{"compound": "MgNiGe2O6", "space_group": "C2/c", "method": "hybrid DFT (HSE06)", "computed least direct gap [eV]": 4.09}
{"compound": "Sr5ZnIn4", "space_group": "P4/mmm", "method": "DFT (r2SCAN)", "elastic constant (C11) [GPa]": 44.0, "elastic constant (C12) [GPa]": 21.2, "elastic constant (C13) [GPa]": 24.8, "elastic constant (C33) [GPa]": 42.8, "elastic constant (C44) [GPa]": 29.6, "elastic constant (C66) [GPa]": 30.0}